Simulation summary

α-CaF2 / DFT (PBE) / E_f -3.93 eV atom⁻¹; vs observed: formation enthalpy -1228 kJ/mol (fluorite, 298.15 K)
tetragonal Na2Sn5Bi [I4/mmm] / r2SCAN meta-GGA / E_f -0.06 eV atom⁻¹
monoclinic InGa2P3 [Cm] / DFT (PBEsol) / E_f -0.32 eV atom⁻¹
orthorhombic ordered W0.5Mo0.5O3 [Amm2], two-dimensional crystal, 1 layer / vdW-DF2 (remark: doubtful: it includes the strain energy of another functional's geometry) / E_f -2.23 eV atom⁻¹
monoclinic WMoTe2Se2 [Pm] / DFT-LDA (remark: doubtful: it includes the strain energy of another functional's geometry) / E_f -0.39 eV atom⁻¹
wolframite-type ScTaO4 [P2/c] / r2SCAN meta-GGA (remark: doubtful: it includes the strain energy of another functional's geometry) / E_f -3.51 eV atom⁻¹
Zn2SiO4-II / DFT (PBEsol) / E_f -2.10 eV atom⁻¹; vs observed: Zn2SiO4 (R-3): formation enthalpy -1636.7 kJ/mol (298 K)
trigonal ordered Al0.25In0.75N [P3m1] / DFT (PBE) / E_f -0.17 eV atom⁻¹